Calculated properties

Task: estimate the RPA@r2SCAN result for Br2 H2 O1 S1 Zr2 (Pm).
Answer: energy of mixing from ZrSHBr and ZrOHBr in the R3m structure 12.06 meV/atom